DFT results

compound	space group	case	method	computed electronic band gap [eV]	measured
tetragonal Ca₃BN₃	#123	(001) biaxial strain, ε = -1.2%	HSE06@PBE	1.62	-
InP	-	-	GGA-PBEsol	0.57	band gap = 1.34 eV (zincblende, 300 K, direct)